Computed values

- tetragonal CaMg2Pd2 [I4/mmm]: r²SCAN 300 K resistivity of 8-nm-wide square nanowires calculated with the r²SCAN functional 12.9 μΩ-cm
- CaGa [Cmcm]: r²SCAN 300 K resistivity of 8-nm-wide square nanowires calculated with the r²SCAN functional 29.4 μΩ-cm
- tetragonal Zr2Cu: r²SCAN 300 K resistivity of 8-nm-wide square nanowires calculated with the r²SCAN functional 49.4 μΩ-cm
- tetragonal ordered Zr1.5Ti0.5Sb [P-4m2]: r²SCAN 300 K resistivity of 8-nm-wide square nanowires calculated with the r²SCAN functional 44.0 μΩ-cm